Calculated properties

Q: What does HSE give for the TaMnGe (10$\bar{1}$0) surface (P$\bar{6}$2m, #189) (5.6-Å-thick slab) (remark: doubtful: the result may owe much to the strain of another method's geometry)?
A: The net magnetic moment is 0.7 μB per atom.

Q: What does r²SCAN+rVV10 give for the V$_2$CoNi$_2$Si$_4$ (11$\bar{2}$0) surface (P3m1, #156) (7.5-Å-thick slab)?
A: The net magnetic moment is 0.4 μB per atom.

Q: What does DFT-LDA give for the MnFe$_2$ (001) surface (Fmmm, #69) (6.0-Å-thick slab)?
A: The net magnetic moment is 1.7 μB per atom.

Q: What does r²SCAN give for the TiMnO$_4$ (001) surface (P2/c, #13) (4.9-Å-thick slab) (remark: not the ground state)?
A: The net magnetic moment is 0.5 μB per atom.

Q: What does rVV10 give for a 2D sheet of CdI2-type CoBr$_2$ (2 layers thick)?
A: The net magnetic moment is 1.0 μB per atom.

Q: What does r²SCAN give for Al$_2$Co$_2$Ni$_2$CuAg (Cmmm, #65)?
A: The net magnetic moment is 0.3 μB per atom.

Q: What does GGA-PBEsol give for BaAgNiF$_6$ (C2, #5)?
A: The net magnetic moment is 0.1 μB per atom.

Task: estimate the r²SCAN+rVV10 result for the TaRuO$_4$ (110) surface (I4$_1$md, #109) (9.6-Å-thick slab).
Answer: net magnetic moment 0.2 μB per atom

Task: estimate the PBEsol+U+SOC result for HoCuAs$_2$ (P4/nmm, #129).
Answer: net magnetic moment 1.0 μB per atom

Q: What does r²SCAN give for the (101) surface of Mn3Ni2 (P4/mmm) (10.8 Å film)?
A: The net magnetic moment is 2.8 μB per atom.

Task: estimate the GGA-PBEsol result for Mn$_6$WCr (Amm2, #38).
Answer: net magnetic moment 0.7 μB per atom

Q: What does r²SCAN give for BiFeO$_3$ (R$\bar{3}$c, #167)?
A: The net magnetic moment is 1.0 μB per atom.
As measured, BiFeO3 (perovskite) has a saturation moment per atom of 0.01 μB (in a saturating field, 5 K, weak ferromagnetism of canted antiferromagnet, epitaxial film, SQUID magnetometry).